First-principles data

La₃Ru₂Ge₃ (space group C2/m) by r2SCAN+D3(BJ) => N(E) within ~0.2 eV of EF 0.495 states/eV per atom
Sc₃Ir₂Mg₃ (space group P6̄2m) by r2SCAN+SOC => N(E) within ~0.2 eV of EF 0.603 states/eV per atom
Ir₂Cu₃Al₃ (space group P3m1), (0001) biaxial strain, ε = +1.5% by revTPSS => N(E) within ~0.2 eV of EF 0.311 states/eV per atom
InS2 (space group P-3m1) by HISS => N(E) within ~0.2 eV of EF 0.494 states/eV per atom, average Fermi velocity 6.202 10⁵ m/s